{"formula": "low-cristobalite SiO2(101) carrying 4.9 single silanol (≡Si–OH) sites per nm²", "case": "etch step (*O)3SiF + CH3F(g) → (*O)2SiF2 + *OCH3 (CH3F breaking the Si-O back bond), 1.63 nm² supercell", "xc": "HSE06-D3(BJ)//r²SCAN+rVV10 with a ωB97M-V cluster correction", "remark": "r2SCAN+rVV10 missed its lab check on barriers", "ΔE‡ relative to the adsorbed reactants [eV]": 2.94, "ΔETS vs. isolated reactants [eV]": 2.53, "reverse activation energy [eV]": 2.30}
{"formula": "H:Si(001)-2×1", "case": "reaction SiH3CH3(g) + H* → SiH2CH3* + H2(g) (exchange with a surface group; the two bonds swap partners) at a surface Si atom, 2.36 nm² surface cell", "xc": "rev-vdW-DF2//r²SCAN+rVV10", "remark": "not checked against measurements", "barrier height ΔE‡ referenced to the adsorbed reactant state [eV]": 2.34, "ΔETS (vs. separated reactants) [eV]": 2.08, "reverse activation energy relative to the adsorbed products [eV]": 2.42, "overall ΔE‡ including the desorption step (greatest rise from any state to any that follows it) [eV]": 2.34}